First-principles data

HSE (32% exact exchange) with Kumagai-Oba charge correction run on Ge impurity in Al36Ga12N48 strained by −2% finished: (+/−) level depth = 0.603 eV, effective correlation energy U = -0.580 eV, vertical ionization energy of the defect = 2.53 eV
VASP (PBEsol, Makov-Payne) run on Se in Al48N48 finished: (+/−) level depth = -0.0913 eV, vertical ionization energy of the defect = 0.608 eV
VASP (PBEsol, Makov-Payne) run on Sn-doped Al26Ga20B2N48 finished: (+/−) level depth = -0.372 eV, effective correlation energy U = 0.841 eV, vertical ionization energy of the defect = 0.891 eV
HSE (32% exact exchange) with Kumagai-Oba charge correction run on O impurity in Al12Ga36N48 strained by +1.5% finished: (+/−) level depth = -0.269 eV, effective correlation energy U = 0.609 eV
VASP (PBEsol, Makov-Payne) run on Ge in Al30Ga18N48 at +1% strain finished: (+/−) level depth = -0.354 eV, effective correlation energy U = 0.801 eV
VASP (PBEsol, Makov-Payne) run on Sn impurity in Al26Ga22N48 strained by +1% finished: (+/−) level depth = -0.297 eV, effective correlation energy U = 0.682 eV
VASP (PBEsol, Makov-Payne) run on Se impurity in Al39Ga9N48 strained by −2% finished: (+/−) level depth = -0.187 eV, effective correlation energy U = 0.479 eV, vertical ionization energy of the defect = 0.630 eV
Our DFT code (r²SCAN, Freysoldt) run on S-doped Al42Ga6N48 finished: (+/−) level depth = -0.168 eV, effective correlation energy U = 0.445 eV